Task: estimate the GGA-PBE result for ordered Ge₀.₆₂₅Sn₀.₃₇₅ (P3m1, no. 156).
Answer: mean density of states in a window of roughly ±0.2 eV centred on EF 0.068 states/eV per atom

Task: estimate the r²SCAN+rVV10 result for SmPd2Ga2 (I4/mmm).
Answer: mean density of states in a window of roughly ±0.2 eV centred on EF 1.228 states/eV per atom, spin polarisation in the vicinity of the Fermi level 64.11 % and maximum local spin moment 5.359 μB